First-principles data

formula & symmetry & system & method & remark & result \\
\hline
bixbyite In2O3 & Ia-3 & Re on In's site, on the In site with 6 O neighbours at a mean 2.18 Å, net spin 2 μB at charge +2 and 3 μB at charge +1, in a metastable form at charge +2 & r2SCAN meta-GGA & from an extrapolated curve; such barriers missed their lab check, and real ones can be far lower & classical electron capture barrier at charge +2 from the configuration coordinate diagram 0.04 eV; Marcus-theory energy barrier to electron capture, initial charge +2 0.04 eV \\
3-atom Pd nanocluster on a single-layer 1T-HfS$_2$ nanosheet & - & most stable configuration found, no reaction with the surface & rev-vdW-DF2 & the same calculation in r2SCAN+rVV10 missed its lab check; rests on an intact structure that is metastable against reacting with the surface & energy cost of splitting off one atom as an isolated adatom 0.00 eV \\
Se vacancy with added 2 F near the interface of amorphous Al2O3 on monolayer WSe2 & - & at a depth of 1.6 Å in single-layer WSe$_2$ from interface 1 & r²SCAN+rVV10 & one site in one model; includes a wider rearrangement of the stack; the same calculation in HSE06 missed its lab check & thermodynamic charge transition level ε(0/-1) relative to the valence band maximum of monolayer WSe$_2$ 0.93 eV \\
InAlP2 & P-4m2 & interstitial Cr & HSE06 hybrid DFT & a lower state may be missing; a less sure level; a charge may not be stable; this method missed its lab check on levels & PL FWHM (300 K, electron capture, initial charge +2) 0.26 eV \\
the first transition state in the aqueous cleavage of the Si-N bond of Si(NHSiH3)(NH2)2-NH2 (a cluster model of silicon nitride) by two HF & - & 3 further explicit waters, etchant at 1 mol/L, its parts already together, associative path; at this point: Si-F forms & ωB97M-V/SMD//B3LYP-D4 & - & Wiberg index of the scissile Si–N bond to the leaving group 0.52; IAO partial charge of the central Si 1.75 e; IAO charge on the leaving N -0.78 e; Wiberg index of the developing Si···F bond 0.13 \\
H_i near the SiO$_2$/Si-strained Si$_{0.5}$Ge$_{0.5}$(001) interface & - & 1.1 Å into the amorphous SiO2 from interface 2, bonded to 2 Si at charge +1, bonded to 1 Si at charge -1, Fermi level at the VBM of Si0.5Ge0.5, against H2 molecules & r2SCAN meta-GGA & one site in one model; its rebonding leaves an atom further out short of a bond; not checked against measurements & formation energy of the 0 charge state 1.00 eV \\
amorphous 2:3:1 indium-gallium-zinc oxide & - & In atom (bonded to 5 O; 3.41 Å from the defect) at an O vacancy holding one H (charge +1; as H on metal; the missing O was bonded to 2 In and 2 Ga; nearest metals Ga at 1.9 Å, Ga at 2.4 Å, In at 2.4 Å, In at 2.8 Å and In at 3.4 Å) & LAK on r²SCAN geometries & such values missed their lab check, which had only other elements; a learned potential made the glass & ¹¹⁵In NMR quadrupolar coupling parameter C_Q 298 MHz \\
silicon & - & substitutional S, defect charge q = 0, n$_{def}$ = 1 × 10^20 cm^-3, T = 300 K, RTA solution & PBEsol (partly with r²SCAN force constants) + T-matrix and Boltzmann transport & the same calculation in r2SCAN missed its lab check; rough, as its electronic state depends on the k-points; the force constants are rough; sensitive to a small gap between the defect's levels & frequency below which phonons carry 50% of the heat 1.4 THz; phonon mean free path Λ corresponding to a normalized cumulative thermal conductivity of 50% 1200 nm \\
the aqueous oxidation of the Si-Si bond of Si(SiH3)F2-SiH3 (a cluster model of silicon) by HO2⁻ & - & 6 further explicit waters, etchant at 1 mol/L, multistep oxidation & r²SCAN-D4/SMD//B3LYP-D4 & this method missed its lab check; the change with temperature is unreliable; another of the molecules may react from a side branch more easily & base-10 logarithm of the per-bond Eyring rate in s⁻¹ at 80 °C and an etchant concentration of 1 mol L⁻¹ 8.4 \\
Cl$_2$ on amorphous HfO$_2$ with fluorine at 6.7 per nm² & - & adsorbed without dissociation, 0.84/nm² & HSE06-D3//r²SCAN+rVV10 & not checked against measurements; one small patch, and a learned potential made the glass; the surface is metastable, as it has a lower form & ΔE$_{ads}$ (negative means binding) -0.62 eV \\
hydroxylated wurtzite ZnO(10$\bar{1}$0) (OH_t 3.0 nm⁻², OH_br 3.0 nm⁻², H$_2$O 3.0 nm⁻²) & - & surface O atom (bonded to H and Zn, and to Ga of the adsorbate; donating an H bond to O; level with the adsorbate-free surface's top heavy atom) beside the adsorbed product of the step O-H* + GaMe3 → O-GaMe2* + CH4, adsorbate coverage of 0.75 per nm² & HSE06 ΔSCF on r²SCAN+rVV10 geometries & its lab check passed, but had no case like this; the product may have lower forms & BE(O 1s) relative to E$_{vac}$ of the surface prior to adsorption (single-line experimental calibration) 535.96 eV; ΔBE(O 1s) vs. the substrate peak 1.01 eV \\
hydrogenated amorphous carbon with 36 atomic percent hydrogen (simulated as C$_{96}$H$_{54}$) & - & reaction C=C + NH3 → C(NH2)-CH of one molecule with one C=C bond, at one 1.32 Å bond picked as typical, with the attacked C bonded to 3 C, and the double bond's other C to 3 C at angles of 116° and 126° to the bond, with the molecule beside it, before it reacts & r²SCAN+rVV10 & the glass is a bond-switching model & QTAIM charge of the attacked C center 0.10 e; Bader charge on the other C of the double bond -0.22 e; net atomic charge of the molecule's N from Bader analysis -1.20 e; Bader charge of the transferred hydrogen 0.42 e \\
gallium nitride & - & substitutional F on the N site neighboring substitutional As on the N site, charge +1, spin 1/2, about C1 symmetry, nucleus: As with 4 Ga at 2.27 to 2.31 Å, part of the defect, 2.28 Å from the atom with the most spin & r²SCAN on HSE06 geometries & this charge is never the stable one & C$_Q$(⁷⁵As) 40.4 MHz; net unpaired spin inside the atomic Voronoi polyhedron 0.026 electrons \\
amorphous indium-gallium oxide (1:2 In:Ga) & - & Ga atom (bonded to 5 O; 3.41 Å from the defect) at an O vacancy holding one H (charge -1; as H on metal; the missing O was bonded to 3 Ga; nearest metals Ga at 1.6 Å, In at 2.2 Å, Ga at 2.3 Å, Ga at 2.9 Å and Ga at 3.4 Å) & LAK on r²SCAN geometries & such values missed their lab check; a learned potential made the glass; metals trap two of the electrons, and in HSE06 such forms are almost never as stable as charge +1 & C_Q (e²qQ/h) of ⁷¹Ga 17.8 MHz \\
amorphous gallium-zinc oxide (1:2 Ga:Zn) & - & Zn atom (bonded to 4 O; 3.62 Å from the defect) at an O vacancy holding one H (charge +1; as H on metal; the missing O was bonded to 2 Ga and 1 Zn; nearest metals Zn at 1.9 Å, Ga at 2.0 Å, Ga at 2.4 Å, Zn at 3.2 Å and Ga at 3.3 Å) & r2SCAN meta-GGA & not checked against measurements; a learned potential made the glass; without the cell's charged background, about 0.2 eV higher per unit of positive charge; with the core hole its sign may differ & initial-state ΔBE(Zn 1s) vs. the Zn mean in the defect-free film -0.04 eV; initial-state ΔBE(Zn 1s) vs. the same atom without the defect -0.06 eV \\
amorphous gallium-zinc oxide (2:1 Ga:Zn) & - & O atom (neighbours Ga at 1.92 Å (which has 4 O), Zn at 1.94 Å (4 O), Zn at 2.00 Å (4 O), Zn at 2.16 Å (4 O)), defect-free, melt-quenched sample 4, broadened by 1 eV, energy scale aligned to the experimental peak of ZnO & LAK with a full core hole on r²SCAN geometries & not checked against measurements; a learned potential made the glass & O K-edge XANES peak height (absolute cross section, peak 1 of 4) 1.18 Mb; cross section at the 2nd of 4 maxima in the O K-edge NEXAFS 0.70 Mb; O K-edge absorption cross section at the 3rd of 4 peaks 0.54 Mb; O K-edge NEXAFS peak height (absolute cross section, 4th of 4 peaks) 0.47 Mb \\
N_O with added H near the a-Al$_2$O$_3$/a-InGaZnO$_4$ interface & - & distance from interface 1 into the amorphous InGaZnO$_4$: 2.5 Å & HSE06 hybrid DFT & one site in one model; a metastable level; the glass itself may hold the carrier; the passivant doesn't stay bonded at the defect; includes a wider rearrangement of the stack; an unsure charge correction; this method missed its lab check & E$_t$ − E$_v$ (+6/+5), a-InGaZnO$_4$ 2.04 eV \\
SiO$_2$(0001) (α-quartz, 9.7 F per nm²) after adsorbing 5.6 HF per nm² & - & simulation cell with a 1.44 nm² cross-section parallel to the surface & r²SCAN+rVV10 & a rebuilt layer, which a real surface needn't reach & n$_{bb}$,broken per simulation cell 4 \\
the aqueous cleavage of the Si-O bond of Si(OH)2F-OSi(OH)3 (a cluster model of SiO2) by F⁻ & - & 4 further explicit waters, etchant at 1 mol/L, associative path & ωB97M-V/SMD//B3LYP-D4 & this method missed its lab check & G(reactant complex) − G(separated reactants) at 25 °C -12.9 kJ/mol; ΔG$_{TS1}$ relative to the sum of the isolated reactants (Si–F bond making, T = 25 °C) 11.7 kJ/mol; G$_{rel}$ of the intermediate (adduct, 25 °C, separated reactants as reference) -15.5 kJ/mol; G(TS2) − G(separated reactants) for the Si–O bond-breaking step at 25 °C 46.7 kJ/mol; relative free energy of the product complex (PC) at 25 °C, with the sum of the isolated reactants set to zero -5.1 kJ/mol \\
[TiOF$_3$(OH)]²⁻(aq) + H⁺(aq) + e⁻ ⇌ [TiF$_3$(OH)$_2$]²⁻(aq) & - & - & ωB97M-V/C-PCM//B3LYP-D4 with no outer waters & the same calculation in ωB97M-V/SMD missed its lab check & standard redox potential (vs. SHE) -0.59 V \\
F⁻-induced Ge–O bond scission in the GeO$_2$ model cluster Ge(OGeH$_3$)$_2$(OH)-OGeH$_3$ in water & - & 3 additional explicit water molecules, 1 M etchant, associative mechanism & LC-ωPBE-D3(BJ)/SMD//B3LYP-D4 & this method missed its lab check & Δ‡G at 25 °C (greatest increase from the reactants or any preceding local minimum) 83.0 kJ/mol; base-10 logarithm of the per-bond Eyring rate in s⁻¹ at 25 °C and an etchant concentration of 1 mol L⁻¹ -1.7 \\
first transition state in the aqueous cleavage of the Ge-Si bond of GeH(SiH3)2-SiH3 (a cluster model of SiGe) by F⁻ with NH4⁺ & - & 3 further explicit waters, etchant at 1 mol/L, its parts already together, direct path with no adduct; at this point: Ge-F forms, Ge-O forms and Ge-Si breaks & B3LYP-D4/C-PCM & - & Ge(central)–Si(leaving) bond length 4.019 angstrom; magnitude of the imaginary wavenumber 75 1/cm \\
aqueous acid attack by H$_3$O⁺ on cluster-modeled SiGe (Si(GeH$_3$)$_2$(OH)-GeH$_3$) with hydrolytic Si-Ge bond rupture & - & 3 additional explicit water molecules, 1 M etchant, direct pathway without adduct formation & ωB97M-V/C-PCM//B3LYP-D4 & this method missed its lab check; probably too high, as the hydronium must stay beside the bond & G(reactant complex) − G(separated reactants) at 25 °C 41.2 kJ/mol; Gibbs free energy of the first transition state (Si–O formation, Si–Ge cleavage and H transfer) relative to the separated reactants at 25 °C 165.8 kJ/mol; G$_{rel}$ of the intermediate after bond scission and attachment of a new group to the center (25 °C, reference: separated reactants) 143.3 kJ/mol; free energy of the second transition state (3 hydrogen transfers) with respect to the isolated reactants at 25 °C 149.7 kJ/mol; relative free energy of the product complex (PC) at 25 °C, with the sum of the isolated reactants set to zero -24.9 kJ/mol \\
InGaZnO$_4$ in a low-density amorphous state at 4.75 g/cm³ & - & O atom (neighbours In at 2.08 Å (which has 5 O), In at 2.16 Å (6 O), In at 2.17 Å (5 O)), defect-free, melt-quenched sample 5, broadened by 1 eV, energy scale aligned to the experimental peak of ZnO & r²SCAN with half a core hole & not checked against measurements; a learned potential made the glass & O K-edge XANES peak height (absolute cross section, peak 1 of 2) 0.99 Mb; cross section at the 2nd of 2 maxima in the O K-edge NEXAFS 0.78 Mb \\